{"compound": "tungsten manganese silicide (WMn2Si)", "space_group": "Fm-3m", "method": "WC", "remark": "doubtful", "density of states within about 0.2 eV of the Fermi energy [states/eV per atom]": 0.401}
{"compound": "TiWN2", "space_group": "P3m1", "system": "(11-20) surface, 6.1 Å film", "method": "hybrid DFT (HSE06)", "density of states within about 0.2 eV of the Fermi energy [states/eV per atom]": 0.285}
{"compound": "Ta-Pt compound TaPt", "space_group": "P4/mmm", "system": "(110)-oriented surface, 13.8 Å film", "method": "DFT (LDA)", "density of states within about 0.2 eV of the Fermi energy [states/eV per atom]": 0.813}
{"compound": "Si2Te3", "space_group": "P-31m", "system": "ultrathin sheet, 2 layers", "method": "DFT (LDA)", "density of states within about 0.2 eV of the Fermi energy [states/eV per atom]": 0.376}